At the ωB97M-V/SMD//B3LYP-D4 with no outer waters level, the neutral complex [Pt(C2H3O2)(OH)(H2O)2] in water (square planar, singlet, ligand bound by 1 carboxyl O; ligand, in any protonation state: acetate) shows a HOMO energy of -8.840 eV, a LUMO energy (may be a diffuse state) of 0.680 eV, a continuum solvation energy of -99.2 kJ/mol and a dipole moment of 3.63 D.
At the ωB97M-V/SMD//B3LYP-D4 with no outer waters level, [Ba(C6H5O2)(H2O)8]⁺(aq) (capped square antiprismatic, singlet, ligand bound by 1 phenolic O, protonated at phenolic O; ligand, in any protonation state: catecholate) shows a HOMO energy of -7.488 eV, a LUMO energy (may be a diffuse state) of 0.286 eV, a continuum solvation energy of -362.3 kJ/mol and a dipole moment (about the center of mass) of 16.95 D.
According to ωB97M-V/SMD//B3LYP-D4 with no outer waters, aqueous-phase [Cu(NH3)3(H2O)3]3+ (octahedral, singlet) has a HOMO energy of -11.825 eV, a LUMO energy (may be a diffuse state) of -3.439 eV, a continuum solvation energy of -1915.4 kJ/mol and a dipole moment (about the center of mass) of 1.77 D.
At the ωB97M-V/SMD//B3LYP-D4 with no outer waters level, the neutral complex [Hf(C5H9NO2)(OH)4(H2O)] in water (octahedral, singlet, ligand bound by 1 carboxyl O, protonated at amine N; ligand, in any protonation state: L-prolinate) shows a HOMO energy of -10.421 eV, a LUMO energy (may be a diffuse state) of 0.727 eV, a continuum solvation energy of -280.6 kJ/mol and a dipole moment of 27.49 D.
At the ωB97M-V/SMD//B3LYP-D4 with no outer waters level, [Zn(C10H13N2O8)]⁻(aq) (distorted octahedral, singlet, ligand bound by 2 amine N and 4 carboxyl O, protonated at carboxyl O; ligand, in any protonation state: ethylenediaminetetraacetate) shows a HOMO energy of -9.147 eV, a LUMO energy (may be a diffuse state) of 0.780 eV, a continuum solvation energy of -379.6 kJ/mol and a dipole moment (about the center of mass) of 24.43 D.
According to ωB97M-V/SMD//B3LYP-D4 with no outer waters, aqueous [Pd(C2O4)(OH)(H2O)]⁻ (square planar, singlet, ligand bound by 2 carboxyl O; ligand, in any protonation state: oxalate) has a HOMO energy of -9.256 eV, a LUMO energy (may be a diffuse state) of 0.377 eV, a continuum solvation energy of -306.6 kJ/mol and a dipole moment (about the center of mass) of 13.51 D.
At the ωB97M-V/SMD//B3LYP-D4 with no outer waters level, the neutral complex [Pd(CH2N5)(CH3N5)(OH)(H2O)] in water (square planar, singlet, ligand bound by 2 ring N, protonated at ring N; ligand, in any protonation state: 5-aminotetrazolate) shows a HOMO energy of -8.713 eV, a LUMO energy (may be a diffuse state) of 0.356 eV, a continuum solvation energy of -131.4 kJ/mol and a dipole moment of 9.81 D.